First-principles data

Q: What does HSE06 give for Ca2VO4Br in #57?
A: The calculated minimum direct energy gap is 4.17 eV and the calculated electronic band gap Eg with SOC included is 4.12 eV.

Q: What does HSE06 give for Sr2ScWO6 in #2?
A: The calculated minimum direct energy gap is 1.05 eV.

Task: estimate the HSE06 result for Rb3PbF7 in #8.
Answer: calculated minimum direct energy gap 5.07 eV, calculated electronic band gap Eg with SOC included 4.98 eV and calculated smallest direct gap including spin–orbit coupling (SOC) 5.10 eV

Q: What does r²SCAN+rVV10 give for (H3S)(BF4) in P-1?
A: The calculated minimum direct energy gap is 7.65 eV.

Task: estimate the HSE06 result for Na3Ta2NbN6 in #12.
Answer: calculated minimum direct energy gap 2.43 eV, calculated electronic band gap Eg with SOC included 2.05 eV and calculated smallest direct gap including spin–orbit coupling (SOC) 2.43 eV

Task: estimate the r²SCAN+rVV10 result for Sr3SbCl3 in #221.
Answer: calculated minimum direct energy gap 1.95 eV and calculated electronic band gap Eg with SOC included 1.80 eV

Task: estimate the HSE06 result for Sr2Ag2AsP in P-6m2.
Answer: calculated minimum direct energy gap 0.60 eV and calculated electronic band gap Eg with SOC included 0.57 eV

Task: estimate the HSE06 result for Ca3SiH2 in #63.
Answer: calculated minimum direct energy gap 0.81 eV and calculated electronic band gap Eg with SOC included 0.81 eV

Task: estimate the HSE06 result for K3Np(PO4)2 in #11.
Answer: calculated minimum direct energy gap 3.95 eV

Q: What does r2SCAN give for Pd2PoO4 in #88?
A: The calculated minimum direct energy gap is 0.34 eV and the calculated electronic band gap Eg with SOC included is 0.24 eV.

Task: estimate the HSE06 result for Sc3BSe6 in #36.
Answer: calculated minimum direct energy gap 1.91 eV and calculated electronic band gap Eg with SOC included 1.85 eV

Q: What does HSE06 give for LiPbCrCl6 in #163?
A: The calculated minimum direct energy gap is 3.16 eV and the calculated electronic band gap Eg with SOC included is 3.05 eV.

Task: estimate the HSE06 result for SrAg2SnBr6 in #148.
Answer: calculated minimum direct energy gap 3.74 eV, calculated electronic band gap Eg with SOC included 3.57 eV and calculated smallest direct gap including spin–orbit coupling (SOC) 3.64 eV

Q: What does HSE06 give for VH2P3O10 in #14?
A: The calculated minimum direct energy gap is 3.38 eV.

Task: estimate the HSE06 result for tetragonal scheelite BiVO4 in I41/a.
Answer: calculated minimum direct energy gap 3.37 eV, calculated electronic band gap Eg with SOC included 3.09 eV and calculated smallest direct gap including spin–orbit coupling (SOC) 3.18 eV

Q: What does r²SCAN+rVV10 give for TlScI4 in #12?
A: The calculated minimum direct energy gap is 1.48 eV and the calculated electronic band gap Eg with SOC included is 1.19 eV.

Task: estimate the HSE06 result for Tl6SnCl8 in #148.
Answer: calculated minimum direct energy gap 3.61 eV, calculated electronic band gap Eg with SOC included 3.31 eV and calculated smallest direct gap including spin–orbit coupling (SOC) 3.40 eV

Task: estimate the r²SCAN+rVV10 result for Na3DyBr6 in R3 (remark: 4f levels left out).
Answer: calculated minimum direct energy gap 5.11 eV

Q: What does HSE06 give for YGaI4 in #12?
A: The calculated minimum direct energy gap is 1.84 eV, the calculated electronic band gap Eg with SOC included is 1.75 eV and the calculated smallest direct gap including spin–orbit coupling (SOC) is 1.77 eV.

Task: estimate the r²SCAN+rVV10 result for TlErCdCl6 in #163 (remark: 4f levels left out).
Answer: calculated minimum direct energy gap 4.05 eV, calculated electronic band gap Eg with SOC included 4.00 eV and calculated smallest direct gap including spin–orbit coupling (SOC) 4.00 eV

Q: What does HSE06 give for BaF4 in #166?
A: The calculated minimum direct energy gap is 3.13 eV and the calculated electronic band gap Eg with SOC included is 3.12 eV.

Q: What does GW (G₀W₀@r²SCAN) give for CsIn5S8 in C2/m?
A: The calculated minimum direct energy gap is 2.57 eV, the quasiparticle renormalization factor Z at the VBM is 0.76, the quasiparticle renormalization factor Z at the CBM is 0.80, the calculated electronic band gap Eg with SOC included is 2.51 eV and the calculated smallest direct gap including spin–orbit coupling (SOC) is 2.57 eV.

Task: estimate the r²SCAN+rVV10 result for Rb2BaNpS4 in P2/m.
Answer: calculated minimum direct energy gap 0.99 eV and calculated electronic band gap Eg with SOC included 0.95 eV

Q: What does HSE06 give for CaMgGe2S6 in #15?
A: The calculated minimum direct energy gap is 2.43 eV and the calculated electronic band gap Eg with SOC included is 2.35 eV.

Task: estimate the HSE06 result for BaCuSiTe3 in #7.
Answer: calculated minimum direct energy gap 2.26 eV, calculated electronic band gap Eg with SOC included 1.96 eV and calculated smallest direct gap including spin–orbit coupling (SOC) 2.07 eV
In experiments on BaCuSiTe3 (monoclinic), the band gap is 1.65 eV.

Q: What does HSE06 give for BaCa2As2 in #164?
A: The calculated minimum direct energy gap is 2.22 eV and the calculated electronic band gap Eg with SOC included is 2.01 eV.

Q: What does HSE06 give for K2MgRh2O6 in R-3?
A: The calculated minimum direct energy gap is 1.28 eV.

Task: estimate the HSE06 result for Al(IO3)3 in #173.
Answer: calculated minimum direct energy gap 5.04 eV, calculated electronic band gap Eg with SOC included 4.85 eV and calculated smallest direct gap including spin–orbit coupling (SOC) 4.95 eV

Q: What does HSE06 give for ScCrN2 in #166?
A: The calculated minimum direct energy gap is 2.51 eV.

Task: estimate the HSE06 result for Ca2Ru3O8 in #12.
Answer: calculated minimum direct energy gap 1.84 eV

Q: What does HSE06 give for C6H4Cl8N2P4 in #14?
A: The calculated minimum direct energy gap is 4.33 eV and the calculated electronic band gap Eg with SOC included is 4.27 eV.

Task: estimate the HSE06 result for CsBCl4 in P42/nmc.
Answer: calculated minimum direct energy gap 6.76 eV and calculated electronic band gap Eg with SOC included 6.75 eV